DFT results

Ru3Pd2Ge2Si3 (Cmmm) was studied in AM05 (remark: doubtful), where its DOS near EF (about ±0.2 eV) equals 0.312 states/eV per atom.
Within DFT (PBEsol), CrNaO2 (R-3m) (at 10 gigapascals) (remark: doubtful) is found to have a DOS near EF (about ±0.2 eV) of 0.185 states/eV per atom and a spin polarization P close to the Fermi level of 80.42 %.
YPd2Si2 (I4/mmm) (at the lattice parameters of YNi2Si2) was studied in DFT (PBE), where its DOS near EF (about ±0.2 eV) equals 0.426 states/eV per atom.
Within DFT (PBE), Ti2MoN3 (P-3m1) (at 5 GPa) is found to have a DOS near EF (about ±0.2 eV) of 0.496 states/eV per atom.
Within LAK, PdNi3Ge4 (Pm) is found to have a DOS near EF (about ±0.2 eV) of 0.290 states/eV per atom.
Within DFT (r2SCAN), RuIrSi4 (P4/mmm) ((110)-plane biaxial strain: +2%) is found to have a DOS near EF (about ±0.2 eV) of 0.533 states/eV per atom.
Within DFT (r2SCAN), copper metasilicate (Pmn2_1) (at 2 gigapascals) is found to have a DOS near EF (about ±0.2 eV) of 0.295 states/eV per atom.
Within GFN1-xTB (tight binding), Ge2C3 (R3m) ((0001)-plane biaxial strain: -3%) (remark: doubtful: the result may have an error that comes from the set-up or the analysis) is found to have a DOS near EF (about ±0.2 eV) of 0.183 states/eV per atom.
Within PW91, AuCu3Sn4 (C2/m) is found to have a DOS near EF (about ±0.2 eV) of 0.335 states/eV per atom.
CoZnO2 (R-3m) (started as C2/m) was studied in PW91, where its DOS near EF (about ±0.2 eV) equals 0.722 states/eV per atom, its ⟨vF⟩ equals 1.220 10⁵ m/s, its spin polarization P close to the Fermi level equals -99.86 % and its largest single-site spin moment (m_max) equals 2.548 μB.
Within DFT (r2SCAN), TiGa3O6 (R3) is found to have a DOS near EF (about ±0.2 eV) of 0.384 states/eV per atom, a spin polarization P close to the Fermi level of 97.07 % and a largest single-site spin moment (m_max) of 0.852 μB.
VPd3Ni2SiGe2 (Pm) was studied in revTPSS, where its DOS near EF (about ±0.2 eV) equals 0.608 states/eV per atom, its spin polarization P close to the Fermi level equals -19.36 % and its largest single-site spin moment (m_max) equals 1.203 μB.
LiPd2Sn (Fm-3m) was studied in rev-vdW-DF2, where its DOS near EF (about ±0.2 eV) equals 0.400 states/eV per atom, its ⟨vF⟩ equals 8.678 10⁵ m/s, its Voigt–Reuss–Hill shear modulus equals 23.15 GPa, its E_VRH equals 65.12 GPa, its elastic constant C11 equals 122.2 GPa and its elastic constant C12 equals 112.8 GPa.
Within DFT (PBE), VFeCoGe (F-43m) is found to have a DOS near EF (about ±0.2 eV) of 0.501 states/eV per atom, a ⟨vF⟩ of 1.934 10⁵ m/s, a spin polarization P close to the Fermi level of 83.23 % and a largest single-site spin moment (m_max) of 1.079 μB.
hexagonal iron(II) telluride was studied in DFT (PBEsol), where its DOS near EF (about ±0.2 eV) equals 0.846 states/eV per atom, its ⟨vF⟩ equals 3.404 10⁵ m/s, its spin polarization P close to the Fermi level equals -6.94 % and its largest single-site spin moment (m_max) equals 1.473 μB. In the lab, FeTe (P4/nmm) shows an ordered moment of 2 μB (for Fe).
PdNiIn3 (P3m1) was studied in WC, where its DOS near EF (about ±0.2 eV) equals 0.307 states/eV per atom.